When Al3SrGe2 in P-3m1, trigonal is calculated with r2SCAN, the E_form is -0.23 eV per atom.
We ran r2SCAN on Sn3LaSi3 in Pmma, orthorhombic and found that its E_form is -0.03 eV per atom.
When CrGaCuO4 in C2/c, monoclinic is calculated with r2SCAN+U, the E_form is -1.83 eV per atom.
When Ni2Mn2GeSb in I-42d, tetragonal is calculated with r2SCAN, the E_form is -0.30 eV per atom.
We ran r2SCAN+rVV10 on Fe2RuPdP4 in P63/mmc and found that its E_form is -0.16 eV per atom.
When BiSb in R3m, rhombohedral (spin polarization neglected) is calculated with r2SCAN+rVV10, the E_form is -0.01 eV per atom.
We ran r2SCAN on Cr2Sc2Ba3P2O5 in I4/mmm, tetragonal and found that its E_form is -2.53 eV per atom.
When Sc2Ni2Te5 in C2/m, monoclinic is calculated with r2SCAN+rVV10, the E_form is -0.75 eV per atom.
We ran r2SCAN on ZnTa in Pmna, orthorhombic and found that its E_form is -0.11 eV per atom.
We ran r2SCAN on La4Co4Tl in Cmc21 and found that its E_form is -0.15 eV per atom.
When Co3Sn2 in Pnma is calculated with r2SCAN, the E_form is 0.10 eV per atom. Experimentally, Co3Sn2 (NiAs type, P63/mmc) has a formation enthalpy of -56.4 kJ/mol (298 K).
When Mg2Co in Fm-3m is calculated with r2SCAN, the E_form is 0.45 eV per atom.
We ran r2SCAN on Ga2La2BaAs4 in P-1, triclinic and found that its E_form is -1.23 eV per atom.
When SnIr2B in Pmmn, orthorhombic is calculated with r2SCAN, the E_form is -0.25 eV per atom.
We ran r2SCAN+rVV10 on Zn3AlAs3 in P3m1 and found that its E_form is -0.28 eV per atom.
We ran r2SCAN on NiAgO3 in R-3, rhombohedral and found that its E_form is -0.53 eV per atom.
When Bi2O3 in Pnma, orthorhombic is calculated with r2SCAN+rVV10, the E_form is -1.30 eV per atom. In the lab, Bi2O3 (P21/c) shows a formation enthalpy of -573.9 kJ/mol, or -1.19 eV/atom.
When Ni7B in R-3, rhombohedral is calculated with r2SCAN, the E_form is 0.01 eV per atom.
When Tc3CrCu3LuO12 in R-3, rhombohedral is calculated with r2SCAN+U, the E_form is -1.81 eV per atom.
We ran r2SCAN+rVV10 on Hf3LaAs4 in P63/mmc, hexagonal and found that its E_form is -1.27 eV per atom.
When BePt in P213, cubic is calculated with r2SCAN, the E_form is -0.65 eV per atom.
We ran r2SCAN on bilayer ruthenate Ru2Ca3O7 and found that its E_form is -2.26 eV per atom.
We ran r2SCAN+rVV10 on SnBiYO6 in P321, trigonal and found that its E_form is -2.07 eV per atom.
When InTiO3 in P-31m is calculated with r2SCAN+U, the E_form is -2.61 eV per atom.
When B3NO6 in P1, triclinic is calculated with r2SCAN, the E_form is -1.88 eV per atom.
We ran r2SCAN+rVV10 on GaPdS3 in R-3m, rhombohedral and found that its E_form is -0.48 eV per atom.
We ran r2SCAN on MgGa2GeO6 in Imma and found that its E_form is -2.17 eV per atom.
We ran r2SCAN on NbLi4O5 in P-1, triclinic and found that its E_form is -2.32 eV per atom.
We ran r2SCAN+rVV10 on Ta2ZrO7 in Pnna, orthorhombic and found that its E_form is -3.29 eV per atom.
We ran r2SCAN on NiMn3BaAs3 in P4/nmm, tetragonal and found that its E_form is -0.70 eV per atom.
When Ni2Gd2O5 in P4/mmm, tetragonal is calculated with r2SCAN+U, the E_form is -2.39 eV per atom.
We ran r2SCAN on Nb2Se3 in P6322, hexagonal and found that its E_form is -1.03 eV per atom.